Relaxed structures from a DFT study of the reaction Si-C + HCl → Si-Cl + H-C of one molecule with one Si-C bond in hydrogenated amorphous silicon carbide (SiC:H) with 42% H (modelled as Si40C44H60)

They can include metastable forms, forms that only their symmetry keeps from distorting, and reference structures, such as a clean host or a free molecule. Many lattices were held, and may come from another functional. Learned potentials proposed many of the starting structures, and made any amorphous part.

A cell of the film with the gas or its products, at a minimum along the reaction's path (44 C, 1 Cl, 61 H and 40 Si atoms), relaxed in r2SCAN+rVV10:
146
Lattice="10.943 0.0954 0.0464 0.0958 11.2304 -0.11 0.0471 -0.1086 11.5707" pbc="T T T"
H 4.73 2.1 0.024
Si 9.611 3.139 0.047
H 0.729 7.343 0.037
H 7.888 10.917 -0.045
C 7.876 3.974 0.079
Si 8.376 5.769 0.072
H 7.131 7.897 0.148
H 3.067 1.079 0.193
C 6.859 6.838 0.248
H 5.615 11.012 0.256
Si 4.01 4.346 0.397
H 10.081 9.708 0.414
C 10.867 10.453 0.575
Si 1.586 9.528 0.723
C 1.38 7.682 0.848
Si 3.053 6.875 0.864
H 2.766 3.833 1.049
H 10.579 5.965 1.13
C 4.471 8.062 1.188
C 6.989 1.806 1.504
C 9.558 5.925 1.525
H 10.613 11.011 1.485
H 6.052 1.247 1.622
Si 6.907 3.713 1.694
C 5.324 4.816 1.692
H 0.333 2.869 1.818
C 10.177 2.98 1.832
Si 5.804 6.74 1.758
H 0.897 7.401 1.786
H 2.974 5.936 2.019
H 9.383 6.887 2.009
H 2.905 11.186 1.98
Cl 7.844 9.912 2.142
C 2.508 10.187 2.205
H 7.608 1.442 2.338
H 9.827 2.071 2.337
H 4.844 4.515 2.632
Si 9.537 4.506 2.749
Si 3.855 8.986 2.671
H 10.294 8.475 2.814
H 7.649 7.551 3.068
H 1.839 10.306 3.066
C 7.769 4.212 3.328
H 4.673 1.065 3.402
C 6.683 7.157 3.414
H 3.138 7.869 3.391
H 7.819 9.643 3.429
C 10.489 8.154 3.84
H 9.383 0.121 3.869
H 10.466 4.784 3.884
H 10.285 7.088 3.94
H 7.807 3.299 3.951
H 4.607 5.556 4.031
H 0.622 8.198 3.983
C 4.975 9.651 3.959
H 0.207 10.851 4.033
H 2.154 1.422 4.158
H 7.548 0.518 4.447
H 5.305 2.735 4.352
Si 6.995 5.614 4.392
Si 5.105 0.196 4.524
C 10.156 10.994 4.54
Si 6.184 8.472 4.721
C 5.173 5.347 4.948
H 2.653 3.687 5.115
Si 9.663 9.277 5.061
C 6.785 0.628 5.225
H 9.231 5.792 5.244
H 2.458 9.023 5.349
H 2.904 6.646 5.411
H 6.799 1.678 5.52
Si 4.962 3.604 5.497
C 7.79 9.13 5.497
Si 3.866 9.496 5.497
Si 2.504 1.394 5.609
H 9.827 2.273 5.628
C 8.282 5.947 5.777
C 3.837 0.13 5.933
H 0.991 5.775 5.884
C 3.127 3.174 5.982
Si 10.165 0.905 6.112
H 0.282 4.184 6.117
Si 4.207 6.466 6.115
H 1.328 10.835 6.145
C 4.998 8.145 6.266
Si 7.42 10.745 6.533
C 1.054 0.658 6.551
C 0.809 4.996 6.633
Si 8.411 7.713 6.649
H 11.038 8.084 6.832
C 10.105 8.65 6.773
C 6.258 3.661 6.854
Si 7.932 4.558 7.079
H 6.493 2.663 7.235
H 9.999 3.097 7.411
Si 2.41 4.324 7.352
H 0.135 5.396 7.399
C 8.954 0.282 7.479
H 5.301 1.63 7.528
Si 4.525 0.4 7.618
C 3.803 5.564 7.708
C 5.983 10.396 7.836
C 9.109 3.303 8.013
H 1.382 7.114 8.021
Si 5.735 8.496 7.982
H 2.814 9.435 8.073
Si 9.929 9.989 8.139
Si 5.124 4.313 8.217
C 7.465 7.774 8.276
Si 1.379 0.652 8.376
H 0.536 1.766 8.846
H 9.512 3.912 8.831
Si 7.727 5.976 8.835
Si 8.681 1.638 8.87
C 3.227 0.868 8.959
C 0.523 10.433 9.045
C 2.15 3.689 9.112
C 1.685 7.325 9.05
Si 1.888 9.17 9.242
H 1.225 3.159 9.311
Si 3.406 6.578 9.258
Si 3.739 2.711 9.369
Si 8.188 9.16 9.447
C 6.273 4.948 9.52
C 4.848 7.781 9.521
Si 6.559 10.914 9.528
H 2.111 4.592 9.732
H 0.949 6.853 9.706
C 7.032 1.512 9.784
H 10.004 5.367 9.768
C 9.197 6.064 9.998
H 9.62 7.072 9.969
Si 6.537 3.293 10.42
Si 5.571 6.317 10.535
C 9.541 1.449 10.631
Si 3.468 0.05 10.661
Si 10.942 0.254 10.805
H 8.607 8.662 10.78
C 2.735 9.623 10.806
C 5.29 10.57 10.851
H 1.212 0.992 11.007
C 4.772 2.882 10.96
H 10.644 3.962 11.013
C 3.781 5.801 10.979
Si 4.475 8.882 11.032
Si 7.87 1.038 11.439

A cell of the film after the reaction (44 C, 1 Cl, 61 H and 40 Si atoms), relaxed in r2SCAN+rVV10:
146
Lattice="10.943 0.0954 0.0464 0.0958 11.2304 -0.11 0.0471 -0.1086 11.5707" pbc="T T T"
H 4.687 2.124 0.006
Si 9.546 3.123 0.023
C 7.823 3.982 0.056
Si 8.34 5.775 0.054
H 7.1 7.92 0.145
H 7.845 10.897 0.067
H 3.01 1.094 0.197
C 6.824 6.86 0.248
H 5.555 11.018 0.249
Si 3.957 4.37 0.372
H 9.998 9.704 0.367
C 10.786 10.45 0.51
C 1.297 7.677 0.748
Si 1.501 9.523 0.663
Si 2.985 6.9 0.82
H 2.703 3.863 1.009
H 10.588 5.784 1.005
C 4.402 8.093 1.138
H 10.541 11.015 1.418
C 6.932 1.812 1.495
C 9.592 5.854 1.458
H 5.978 1.274 1.587
H 0.742 7.382 1.64
Si 6.851 3.731 1.671
C 5.261 4.836 1.671
Si 5.719 6.764 1.73
H 0.257 2.799 1.801
C 10.102 2.929 1.81
H 9.55 6.827 1.945
H 2.902 5.981 1.993
H 2.788 11.164 1.96
C 2.406 10.154 2.166
H 7.529 1.43 2.339
H 9.734 2.019 2.3
H 4.784 4.541 2.614
Si 3.812 9.02 2.63
Si 9.499 4.479 2.716
H 7.426 7.743 3.033
Cl 9.365 8.772 3.005
H 1.734 10.252 3.024
C 7.715 4.265 3.285
H 4.594 1.161 3.382
C 6.518 7.237 3.389
H 3.258 7.853 3.398
H 1.34 7.986 3.432
H 9.588 11.12 3.815
H 7.722 3.373 3.94
H 10.422 4.739 3.862
C 4.88 9.76 3.913
H 4.562 5.61 4.02
H 0.261 0.009 4.067
H 0.169 6.864 4.111
H 2.09 1.475 4.154
H 5.261 2.789 4.323
Si 6.944 5.69 4.333
C 0.771 7.758 4.325
H 7.511 0.444 4.416
Si 5.051 0.29 4.493
C 10.403 10.982 4.53
Si 5.981 8.519 4.708
H 8.123 9.49 4.718
Si 10.477 9.135 4.844
C 5.142 5.397 4.928
H 2.608 3.771 5.103
H 1.465 7.52 5.123
C 6.749 0.681 5.173
H 9.184 5.869 5.173
H 2.35 9.255 5.301
H 6.85 1.744 5.4
H 2.849 6.522 5.38
H 9.763 2.222 5.502
Si 4.924 3.657 5.469
Si 3.774 9.611 5.464
Si 2.462 1.479 5.603
C 7.489 9.188 5.554
C 8.231 6.015 5.706
C 3.804 0.23 5.925
H 0.879 5.717 5.879
C 3.09 3.242 5.955
Si 10.147 0.905 6.088
Si 4.14 6.481 6.099
H 0.229 4.124 6.189
C 4.818 8.201 6.245
H 1.333 10.941 6.182
Si 8.311 7.807 6.522
Si 7.299 10.805 6.523
C 1.027 0.764 6.574
C 10.027 8.65 6.621
C 0.743 4.97 6.662
C 6.217 3.697 6.821
H 10.795 7.923 6.919
Si 7.889 4.606 7.022
H 6.463 2.694 7.178
H 9.906 3.059 7.315
Si 2.373 4.353 7.349
C 8.889 0.298 7.417
H 0.078 5.377 7.432
Si 4.465 0.462 7.624
H 5.269 1.678 7.568
C 3.767 5.584 7.696
C 5.895 10.439 7.832
C 9.051 3.312 7.95
H 1.42 7.166 7.915
Si 5.652 8.534 7.938
H 2.783 9.492 8.031
Si 9.87 10.005 8.032
Si 5.089 4.336 8.195
C 7.401 7.804 8.189
Si 1.327 0.713 8.389
H 9.515 3.919 8.737
Si 8.62 1.65 8.837
Si 7.683 6.014 8.783
H 0.467 1.798 8.896
C 3.169 0.912 8.962
C 1.66 7.362 8.967
C 0.462 10.448 8.97
C 2.114 3.719 9.107
Si 3.371 6.603 9.23
Si 1.844 9.207 9.183
H 1.189 3.187 9.301
Si 3.699 2.745 9.36
Si 8.143 9.172 9.363
C 6.24 4.975 9.493
C 4.808 7.807 9.496
Si 6.495 10.934 9.511
H 0.885 6.877 9.567
H 2.066 4.626 9.72
H 9.936 5.369 9.732
C 6.978 1.516 9.775
C 9.141 6.08 9.966
H 9.587 7.078 9.957
Si 6.495 3.313 10.399
Si 5.539 6.344 10.513
C 9.471 1.44 10.595
Si 3.41 0.077 10.652
Si 10.87 0.245 10.747
H 8.581 8.659 10.683
C 2.671 9.648 10.763
C 5.232 10.589 10.839
C 4.731 2.907 10.944
H 1.15 0.968 10.964
H 10.589 3.928 10.979
C 3.742 5.826 10.951
Si 4.411 8.905 10.995
Si 7.815 1.012 11.438
H 0.748 7.241 11.463

A cell of the film with the gas or its products, at a minimum along the reaction's path (44 C, 1 Cl, 61 H and 40 Si atoms), relaxed in r2SCAN+rVV10:
146
Lattice="11.5108 0.0147 0.3365 0.017 11.3964 0.351 0.337 0.3487 11.2962" pbc="T T T"
C 2.878 0.812 0.257
H 7.387 1.179 0.324
Si 1.108 1.458 0.347
H 2.628 4.472 0.257
H 5.456 4.015 0.482
H 8.949 6.129 0.547
H 6.615 8.024 0.468
C 11.157 0.303 0.89
C 8.021 0.438 0.864
Si 10.351 8.03 0.887
Si 9.599 1.438 1.145
C 4.966 3.228 1.07
H 5.348 10.137 1.056
H 6.953 5.304 1.375
C 9.454 6.519 1.44
H 5.745 2.64 1.55
Si 1.687 8.9 1.616
H 10.214 5.767 1.706
H 4.387 3.736 1.849
C 1.021 2.503 1.91
H 1.772 3.306 1.963
H 1.903 5.68 2.122
C 5.254 10.488 2.091
H 4.698 6.648 2.205
Si 3.568 11.41 2.218
H 6.628 8.308 2.329
H 11.557 3 2.381
H 7.813 4.201 2.427
C 7.211 5.121 2.426
C 11.229 8.873 2.353
H 9.653 1.948 2.546
H 6.328 1.433 2.625
Si 2.306 7.023 2.623
Si 6.791 11.458 2.622
H 8.199 8.931 2.673
Si 11.028 10.655 2.758
Si 8.304 6.58 2.873
C 2.759 9.835 2.856
H 6.283 4.917 2.95
C 4.172 7.158 3.029
H 3.755 2.212 3.12
C 7.436 8.228 3.063
Si 4.422 9.076 3.144
H 9.641 10.857 3.223
C 3.31 1.222 3.257
Si 1.456 1.433 3.459
H 11.373 4.909 3.745
C 0.616 11.124 3.93
C 1.219 7.684 4.104
Si 10.864 8.05 4.128
H 3.747 0.801 4.17
H 4.086 4.755 4.216
H 1.865 5.031 4.217
C 7.348 10.877 4.321
C 9.373 6.603 4.398
Si 1.793 9.654 4.415
H 8.4 11.126 4.448
H 0.561 3.391 4.519
Si 4.492 6.14 4.618
H 8.502 3.706 4.668
Si 6.908 9.103 4.67
H 9.938 2.722 4.932
H 6.426 4.721 4.874
Si 10.437 5.197 4.872
C 5.062 9.2 4.885
H 9.758 0.378 4.983
C 1.143 2.573 4.953
H 6.786 11.53 5.005
H 2.133 3.017 5.146
Si 1.581 6.163 5.124
C 9.437 3.645 5.241
C 6.249 5.711 5.311
H 4.765 8.241 5.339
H 4.539 0.296 5.741
C 10.565 9.106 5.694
Si 10.973 10.973 5.663
Si 7.958 6.516 5.751
C 3.176 6.563 5.995
C 7.547 8.247 6.228
H 5.933 5.463 6.338
C 11.47 5.88 6.332
C 2.511 9.777 6.312
Si 4.4 10.224 6.289
H 8.256 11.425 6.462
Si 0.466 2.064 6.631
H 3.397 5.821 6.779
Si 9.053 9.092 6.832
Si 11.381 7.742 6.917
Si 2.318 8.002 6.937
C 11.504 0.266 6.958
Si 9.108 3.726 7.072
C 8.403 5.482 7.336
C 8.459 10.842 7.363
H 8.064 2.765 7.527
H 5.372 7.09 7.478
Cl 3.727 3.212 7.703
H 7.391 5.204 7.685
Si 6.363 8.172 7.684
H 3.79 0.378 7.814
H 1.621 4.641 7.807
C 5.483 9.809 7.81
Si 1.521 10.738 7.759
H 6.377 1.002 7.87
C 10.745 3.286 7.906
Si 11.692 4.895 7.892
C 9.996 8.029 8.164
Si 2.087 1.994 8.296
Si 9.963 11.337 8.342
C 2.853 0.302 8.377
Si 6.874 10.996 8.362
Si 8.858 6.674 8.72
C 2.735 7.768 8.744
H 4.844 9.784 8.704
H 2.569 6.699 8.945
H 3.807 7.936 8.9
H 11.277 5.715 9.056
C 7.313 7.613 9.232
C 0.657 10.023 9.319
Si 10.419 9.382 9.374
C 9.96 0.842 9.597
Si 10.688 2.575 9.673
H 6.634 6.893 9.72
C 0.977 2.043 9.794
H 9.301 5.916 9.921
H 5.136 2.317 10.006
H 2.332 4.196 10.024
Si 1.731 8.696 10.022
H 3.936 4.924 10.081
C 7.258 10.623 10.14
H 11.555 6.976 10.387
H 4.824 11.059 10.356
Si 3.384 11.258 10.53
C 3.23 4.288 10.632
Si 7.711 8.861 10.581
H 6.411 11 10.715
Si 11.634 11.668 10.662
C 0.547 7.544 10.837
C 9.512 9.357 11.039
Si 8.816 11.183 10.983
Si 4.219 2.739 11.102
H 8.91 3.622 11.119
C 9.949 3.286 11.24
C 2.793 9.599 11.227
H 3.735 9.041 11.399
H 1.032 6.798 11.482
H 10.523 4.128 11.647

A cell of the film after the reaction (44 C, 1 Cl, 61 H and 40 Si atoms), relaxed in r2SCAN+rVV10:
146
Lattice="11.5108 0.0147 0.3365 0.017 11.3964 0.351 0.337 0.3487 11.2962" pbc="T T T"
C 2.877 0.814 0.257
H 7.388 1.172 0.319
Si 1.107 1.458 0.347
H 2.604 4.471 0.265
H 5.45 4.015 0.527
H 8.96 6.123 0.546
H 6.621 8.014 0.467
C 11.157 0.302 0.89
C 8.021 0.433 0.861
Si 10.356 8.027 0.885
Si 9.597 1.436 1.143
C 4.937 3.235 1.103
H 5.347 10.139 1.054
H 6.959 5.324 1.357
C 9.461 6.517 1.44
H 5.697 2.641 1.605
Si 1.69 8.9 1.614
H 10.221 5.767 1.712
C 1.019 2.502 1.911
H 4.34 3.75 1.863
H 1.767 3.306 1.966
H 1.907 5.679 2.121
C 5.254 10.489 2.09
H 4.7 6.649 2.203
Si 3.567 11.411 2.218
H 6.646 8.33 2.322
H 11.553 2.995 2.384
H 7.783 4.208 2.424
C 7.199 5.139 2.412
C 11.232 8.872 2.351
H 9.652 1.947 2.543
H 6.333 1.436 2.619
Si 2.308 7.023 2.622
Si 6.791 11.458 2.62
H 8.218 8.939 2.685
Si 11.028 10.654 2.757
H 6.261 4.954 2.924
Si 8.305 6.585 2.868
C 2.76 9.835 2.855
C 4.175 7.159 3.027
H 3.761 2.205 3.136
C 7.447 8.238 3.061
Si 4.424 9.076 3.143
H 9.641 10.856 3.224
C 3.309 1.217 3.261
Si 1.455 1.431 3.459
H 11.376 4.911 3.742
C 0.616 11.122 3.929
C 1.222 7.683 4.103
Si 10.866 8.049 4.127
H 3.737 0.785 4.174
H 4.087 4.755 4.215
H 1.868 5.03 4.215
C 7.347 10.882 4.321
C 9.372 6.601 4.396
Si 1.794 9.653 4.413
H 8.398 11.135 4.449
H 0.566 3.392 4.519
Si 4.494 6.139 4.617
H 8.505 3.702 4.663
Si 6.911 9.107 4.669
H 6.436 4.727 4.847
H 9.943 2.72 4.93
Si 10.438 5.196 4.869
C 5.065 9.2 4.883
H 9.759 0.376 4.984
C 1.145 2.572 4.952
H 6.781 11.535 5.002
H 2.136 3.013 5.146
Si 1.583 6.162 5.122
C 9.44 3.643 5.237
C 6.253 5.708 5.302
H 4.77 8.239 5.337
H 4.542 0.295 5.744
Si 7.959 6.515 5.748
C 10.568 9.105 5.693
Si 10.975 10.971 5.663
C 3.178 6.562 5.994
C 7.548 8.246 6.226
H 5.94 5.439 6.325
C 11.472 5.878 6.329
C 2.513 9.776 6.312
Si 4.402 10.222 6.289
H 8.255 11.423 6.462
Si 0.466 2.063 6.631
H 3.399 5.819 6.778
Si 9.055 9.09 6.831
Si 11.383 7.74 6.915
Si 2.32 8 6.936
C 11.506 0.265 6.958
Si 9.108 3.724 7.067
C 8.404 5.48 7.332
C 8.46 10.839 7.362
H 8.063 2.762 7.52
H 5.376 7.085 7.471
Cl 3.726 3.217 7.713
H 7.391 5.203 7.681
Si 6.365 8.168 7.681
H 3.791 0.381 7.814
H 1.618 4.645 7.813
C 5.484 9.805 7.81
Si 1.523 10.737 7.758
H 6.377 0.998 7.872
C 10.744 3.283 7.904
Si 11.689 4.895 7.891
C 9.998 8.026 8.162
Si 2.087 1.994 8.297
Si 9.965 11.335 8.341
C 2.854 0.304 8.377
Si 6.874 10.992 8.363
Si 8.86 6.67 8.718
C 2.738 7.766 8.743
H 4.844 9.778 8.703
H 2.569 6.697 8.943
H 3.811 7.931 8.898
H 11.265 5.713 9.053
C 7.314 7.609 9.228
C 0.66 10.021 9.318
Si 10.422 9.379 9.373
C 9.96 0.838 9.596
Si 10.686 2.573 9.671
H 6.636 6.887 9.716
C 0.975 2.043 9.793
H 9.301 5.913 9.92
H 5.145 2.338 10.027
H 2.33 4.202 10.021
Si 1.736 8.696 10.021
H 3.929 4.94 10.103
C 7.259 10.616 10.14
H 11.563 6.973 10.386
H 4.828 11.069 10.356
Si 3.386 11.261 10.53
C 3.221 4.295 10.64
Si 7.714 8.855 10.579
H 6.412 10.992 10.716
Si 11.635 11.667 10.662
C 0.553 7.543 10.837
C 9.515 9.352 11.037
Si 8.818 11.177 10.982
Si 4.213 2.749 11.114
H 8.905 3.617 11.116
C 9.946 3.284 11.238
C 2.798 9.601 11.225
H 3.74 9.043 11.398
H 1.039 6.798 11.483
H 10.518 4.127 11.645

A cell of the film with the gas or its products, at a minimum along the reaction's path (44 C, 1 Cl, 61 H and 40 Si atoms), relaxed in r2SCAN+rVV10:
146
Lattice="10.943 0.0954 0.0464 0.0958 11.2304 -0.11 0.0471 -0.1086 11.5707" pbc="T T T"
H 4.828 2.028 0.044
H 0.811 7.284 0.048
H 7.977 10.83 0.03
Si 9.692 3.073 0.06
C 7.959 3.903 0.102
Si 8.459 5.699 0.094
H 3.153 1.016 0.216
H 7.2 7.824 0.177
C 6.941 6.763 0.283
H 5.7 10.953 0.276
Si 4.097 4.269 0.416
H 10.175 9.684 0.446
C 10.975 10.413 0.611
Si 1.676 9.459 0.753
Si 3.129 6.803 0.886
C 1.456 7.615 0.866
H 2.852 3.754 1.062
H 10.678 5.847 1.108
C 4.551 7.987 1.212
C 7.083 1.726 1.531
C 9.664 5.854 1.526
H 10.749 10.971 1.528
H 6.141 1.171 1.646
Si 6.997 3.639 1.719
C 5.405 4.733 1.718
H 0.423 2.81 1.826
C 10.267 2.925 1.841
Si 5.875 6.656 1.785
H 0.958 7.348 1.801
H 8.56 8.911 1.786
H 3.05 5.862 2.04
H 9.554 6.824 2.015
H 8.622 10.639 2.039
H 2.981 11.109 2.031
C 2.589 10.106 2.244
H 9.918 2.014 2.341
H 7.696 1.373 2.374
H 7.179 9.744 2.511
C 8.273 9.707 2.48
H 4.926 4.429 2.657
Si 3.936 8.906 2.7
Si 9.633 4.453 2.768
H 7.709 7.478 3.085
H 1.913 10.206 3.102
C 7.861 4.149 3.345
H 4.767 0.997 3.426
C 6.745 7.088 3.438
H 3.239 7.785 3.428
H 9.713 0.537 3.801
H 10.564 4.724 3.9
Cl 10.523 8.003 3.948
H 7.909 3.241 3.974
C 5.066 9.586 3.976
H 0.211 10.645 4.046
H 4.684 5.481 4.052
H 2.239 1.349 4.172
Si 9.077 9.519 4.163
H 5.381 2.659 4.378
Si 7.078 5.546 4.415
C 10.147 11.024 4.424
H 7.627 0.488 4.463
Si 5.19 0.128 4.552
Si 6.247 8.395 4.754
C 5.251 5.272 4.969
H 2.722 3.61 5.149
H 9.31 5.745 5.232
C 6.872 0.563 5.256
H 2.535 8.958 5.344
H 2.973 6.557 5.436
Si 5.038 3.53 5.522
C 7.859 9.066 5.513
Si 3.942 9.424 5.512
Si 2.58 1.308 5.625
H 6.879 1.612 5.559
H 9.923 2.153 5.711
C 8.37 5.891 5.785
C 3.922 0.057 5.952
C 3.199 3.092 6.012
H 1.044 5.731 5.963
Si 10.244 0.761 6.131
H 0.368 4.118 6.135
Si 4.279 6.387 6.137
H 1.437 10.701 6.144
C 5.06 8.07 6.287
H 11 8.383 6.395
C 1.138 0.52 6.549
Si 8.536 7.682 6.627
Si 7.511 10.662 6.557
C 0.884 4.919 6.68
C 6.343 3.593 6.872
Si 8.022 4.497 7.088
C 10.235 8.327 7.174
H 6.585 2.599 7.256
H 10.085 3.032 7.442
Si 2.489 4.246 7.384
C 9.051 0.155 7.503
H 5.384 1.561 7.544
H 0.205 5.276 7.462
Si 4.609 0.329 7.637
C 3.887 5.486 7.733
H 10.596 7.604 7.917
C 6.064 10.324 7.852
C 9.183 3.222 8.03
H 1.542 7.073 8.018
Si 5.817 8.423 7.997
H 2.902 9.381 8.106
Si 5.212 4.242 8.237
Si 10.01 9.897 8.241
C 7.548 7.719 8.26
Si 1.461 0.563 8.38
H 0.622 1.7 8.804
Si 7.811 5.924 8.835
Si 8.772 1.549 8.886
H 9.565 3.824 8.864
C 3.309 0.795 8.975
C 2.238 3.612 9.147
C 1.799 7.259 9.065
C 0.615 10.371 9.1
Si 3.505 6.504 9.284
Si 1.981 9.104 9.277
Si 3.828 2.637 9.389
H 1.316 3.078 9.351
C 6.365 4.882 9.536
C 4.942 7.711 9.548
Si 8.24 9.088 9.49
Si 6.631 10.842 9.547
H 1.043 6.767 9.683
C 7.122 1.43 9.807
H 2.201 4.515 9.767
H 10.081 5.313 9.781
C 9.269 6.005 10.018
H 9.691 7.013 10.015
Si 6.629 3.224 10.437
Si 5.662 6.244 10.56
Si 3.551 -0.016 10.685
C 9.626 1.376 10.653
Si 0.105 0.114 10.795
H 8.633 8.578 10.827
C 2.825 9.556 10.839
C 5.369 10.503 10.875
H 1.305 0.97 11.032
C 4.866 2.808 10.978
H 10.719 3.89 11.008
C 3.871 5.728 11.005
Si 4.56 8.811 11.058
Si 7.96 0.948 11.463

A cell of the film after the reaction (44 C, 1 Cl, 61 H and 40 Si atoms), relaxed in r2SCAN+rVV10:
146
Lattice="10.943 0.0954 0.0464 0.0958 11.2304 -0.11 0.0471 -0.1086 11.5707" pbc="T T T"
H 4.826 2.028 0.044
H 0.81 7.285 0.047
H 7.976 10.83 0.031
Si 9.691 3.073 0.06
C 7.958 3.902 0.101
Si 8.459 5.698 0.093
H 3.152 1.016 0.216
H 7.2 7.824 0.176
C 6.941 6.763 0.283
H 5.7 10.952 0.276
Si 4.096 4.269 0.416
H 10.174 9.687 0.453
C 10.976 10.414 0.613
Si 1.677 9.459 0.753
Si 3.129 6.803 0.885
C 1.456 7.616 0.866
H 2.851 3.754 1.063
H 10.678 5.845 1.105
C 4.551 7.987 1.213
C 7.082 1.726 1.531
C 9.665 5.853 1.523
H 10.756 10.977 1.529
H 6.138 1.173 1.642
Si 6.996 3.639 1.718
C 5.405 4.734 1.718
H 0.419 2.803 1.83
C 10.263 2.924 1.843
Si 5.875 6.657 1.785
H 0.957 7.348 1.8
H 8.528 8.911 1.791
H 3.049 5.863 2.04
H 9.555 6.824 2.009
H 8.639 10.637 2.036
H 2.986 11.108 2.028
C 2.59 10.107 2.242
H 9.908 2.015 2.343
H 7.691 1.37 2.375
C 8.269 9.716 2.485
H 7.176 9.783 2.525
H 4.926 4.429 2.657
Si 3.937 8.906 2.7
Si 9.632 4.454 2.767
H 7.709 7.48 3.085
H 1.915 10.212 3.1
C 7.861 4.151 3.344
H 4.767 0.997 3.426
C 6.744 7.09 3.437
H 3.24 7.785 3.429
H 9.759 0.52 3.79
H 10.563 4.725 3.899
Cl 10.513 7.994 3.941
H 7.909 3.243 3.974
C 5.065 9.587 3.976
H 4.683 5.483 4.052
H 0.226 10.606 4.082
H 2.238 1.349 4.173
Si 9.075 9.517 4.165
H 5.381 2.66 4.378
Si 7.077 5.547 4.414
C 10.161 11.01 4.431
H 7.63 0.489 4.465
Si 5.191 0.129 4.552
Si 6.246 8.396 4.755
C 5.25 5.274 4.969
H 2.722 3.611 5.148
H 9.309 5.745 5.232
C 6.873 0.564 5.256
H 2.534 8.961 5.343
H 2.972 6.558 5.436
Si 5.038 3.531 5.521
C 7.858 9.066 5.514
Si 3.942 9.426 5.512
Si 2.58 1.31 5.626
H 6.88 1.613 5.559
H 9.918 2.147 5.7
C 8.369 5.891 5.785
C 3.923 0.059 5.953
C 3.199 3.094 6.011
H 1.042 5.734 5.965
Si 10.244 0.759 6.131
H 0.368 4.12 6.135
Si 4.278 6.388 6.137
H 1.438 10.706 6.147
C 5.06 8.071 6.287
H 10.998 8.388 6.389
C 1.138 0.524 6.552
Si 8.535 7.682 6.627
Si 7.511 10.662 6.558
C 0.883 4.92 6.681
C 6.342 3.594 6.872
Si 8.021 4.497 7.088
C 10.235 8.329 7.171
H 6.583 2.599 7.255
H 10.077 3.021 7.425
Si 2.488 4.247 7.384
C 9.05 0.156 7.504
H 5.385 1.56 7.546
H 0.204 5.274 7.464
Si 4.609 0.329 7.638
C 3.886 5.487 7.733
H 10.601 7.605 7.911
C 6.064 10.324 7.853
C 9.185 3.22 8.024
H 1.542 7.072 8.018
Si 5.817 8.422 7.997
H 2.901 9.381 8.106
Si 5.211 4.242 8.237
Si 10.01 9.898 8.24
C 7.548 7.719 8.26
Si 1.461 0.565 8.383
H 0.62 1.699 8.81
Si 7.811 5.923 8.835
Si 8.772 1.55 8.886
H 9.583 3.823 8.85
C 3.309 0.795 8.976
C 2.237 3.613 9.146
C 1.799 7.259 9.065
C 0.615 10.37 9.1
H 1.315 3.079 9.349
Si 3.504 6.504 9.284
Si 1.981 9.104 9.277
Si 3.828 2.637 9.389
C 6.364 4.882 9.536
C 4.941 7.711 9.548
Si 8.24 9.087 9.491
Si 6.631 10.842 9.548
H 1.042 6.768 9.683
C 7.121 1.43 9.807
H 2.2 4.515 9.765
H 10.079 5.309 9.781
C 9.269 6.003 10.016
H 9.693 7.01 10.013
Si 6.628 3.224 10.437
Si 5.661 6.244 10.56
Si 3.551 -0.016 10.686
C 9.625 1.375 10.653
Si 0.104 0.114 10.795
H 8.637 8.577 10.827
C 2.825 9.555 10.838
C 5.369 10.503 10.876
H 1.304 0.97 11.032
C 4.865 2.808 10.979
H 10.719 3.889 11.01
C 3.87 5.728 11.005
Si 4.56 8.811 11.058
Si 7.959 0.948 11.463
